MACE-MPA-0+D3(BJ) (machine-learned potential) run on 2H-tungsten(IV) selenide, Bi substituting for Se, 1 in 16 finished: substitution energy = 1.78 eV
DFT (PBEsol) run on fcc elemental magnesium, (311) surface, 9.5 Å film finished: density of states within about 0.2 eV of the Fermi level = 0.517 states/eV per atom
DFT (PBE) run on MgCdTe2 [P3m1, trigonal], (11-20) surface, 4.6 Å film finished: surface energy = 0.20 J/m2
DFT (PBE) run on rock-salt yttrium monobismuthide finished: formation energy = -0.92 eV/atom [experiment: formation enthalpy -44 kcal/mol (NaCl type)]
PBE+D3 run on InAl2GaO6 [R3, rhombohedral] finished: computed band gap = 3.34 eV
DFT-LDA run on GeSi2N4 [P2_1/m, monoclinic], (010) surface, 5.9 Å film finished: mean distance to the nearest neighbour = 1.679 Å, distance between the film's outermost nuclei = 4.912 Å, shortest distance between two atoms = 1.602 Å
DFT-LDA run on Si4Ge3Sn [P3m1, trigonal], neutral Si vacancy (site 4 of 4), 32-atom cell, from the pure elements (remark: doubtful: it includes the strain energy of another functional's geometry) finished: formation energy = 2.50 eV
r2SCAN meta-GGA run on In2Ga2P3As [Cm] finished: computed band gap = 1.08 eV
DFT (PBE) run on Sc2Al [P6_3/mmc, hexagonal] finished: volume = 21.3 Å³/atom
DFT (PBEsol) run on antifluorite dilithium telluride, As substituting for Te, 6.25% As finished: lattice constant a = 6.416 Å, mean distance from the doped site to its 8 nearest neighbours = 2.620 Å, change in volume per atom = -1.445 %
DFT (PBEsol) run on CsNbWO6 [Imma, orthorhombic], neutral W vacancy, 36-atom cell, from the pure elements finished: formation energy = 18.95 eV
HSEsol run on Ca12Si3GeO4 [Pmm2, orthorhombic] finished: computed band gap = 0.59 eV
SevenNet-0 (machine-learned potential) run on SnSi2C3 [P3m1, trigonal], neutral Si-on-Sn antisite, 54-atom cell, from the pure elements finished: formation energy = -2.84 eV
DFT (PBEsol) run on TiIrO4 [Cmmm], (100) surface, 6.4 Å film finished: work function = 5.70 eV
DFT (PBE) run on Nb2BP [P6_3/mmc, hexagonal] finished: density of states within about 0.2 eV of the Fermi level = 0.294 states/eV per atom, shear modulus (Hill average) = 139.5 GPa, Young's modulus (Hill average) = 342.0 GPa, elastic constant C11 = 336.0 GPa, elastic constant C12 = 119.8 GPa, elastic constant C13 = 144.1 GPa
DFT (PBEsol) run on In3AlAsSb3 [R3m], neutral As-on-In antisite (site 1 of 3), 32-atom cell finished: density of states within about 0.4 eV of the Fermi level = 0.491 states/eV per atom
RPBE run on WMoSi4 [Cmmm], (010) surface, 11.7 Å film finished: computed band gap = 0.00 eV
DFT (PBEsol) run on ScGaAlN3 [P3m1, trigonal], (11-20) surface, 9.7 Å film finished: electron affinity = 2.65 eV
DFT-LDA run on InGaN2 [P3m1, trigonal], O substituting for N (next to 1 Ga and 3 In), under +0.75% of biaxial strain in the (0001) plane (on the ordered crystal's own axes), 1 in 18 finished: lattice constant a = 3.349 Å, lattice constant c = 5.445 Å, mean distance from the doped site to its 4 nearest neighbours = 2.102 Å, change in volume per atom = 0.481 %
DFT (PBEsol) run on α-yttrium dicarbide, neutral C vacancy, 24-atom cell, C-rich finished: formation energy = 0.49 eV
DFT (PBEsol) run on SrAs2O6 [P-31m, trigonal], (11-20) surface, 4.9 Å film finished: surface energy = 0.73 J/m2
SevenNet-l3i5 (machine-learned potential) run on Ba3SrZr4O12 [Pm] finished: shear modulus (Hill average) = 77.51 GPa, Young's modulus (Hill average) = 196.8 GPa, highest zone-centre vibration of the computed cell = 776.5 cm⁻¹, energy of mixing from SrZrO3 and BaZrO3 in the Pnma structure = 9.028 meV/atom, Poisson's ratio (Hill average) = 0.269, longitudinal speed of sound in a polycrystal = 6.512 km/s
r2SCAN meta-GGA run on pentatitanium trisilicide [P6_3/mcm, hexagonal], Ge substituting for Si, 8.33% Ge finished: lattice constant a = 7.457 Å, lattice constant c = 5.126 Å, mean distance from the doped site to its 11 nearest neighbours = 2.741 Å, change in volume per atom = 0.364 %
r2SCAN meta-GGA run on K6Si2O7 [P2_1/c, monoclinic], neutral K vacancy (site 1 of 3), 30-atom cell finished: net spin moment of the cell = 1 μB, largest spin moment on one atom = 0.093 μB